DFT results

1. the gas-phase ligand exchange RuOF4 + Al(CH3)2Cl → RuOClF3 + Al(CH3)2F: ωB97X-D3(BJ) length of the first reactant's ruthenium–fluorine bond undergoing reaction 1.83 Å, MBO of the reacting Ru–F bond in reactant 1 0.83, Hirshfeld partial charge on the Ru atom of the first reactant 1.00 e, second reactant's reacting Al–Cl bond length 2.11 Å, Mayer bond order of the reacting Al-Cl bond in the second reactant 1.14, q(Al) (Hirshfeld, second reactant) 0.58 e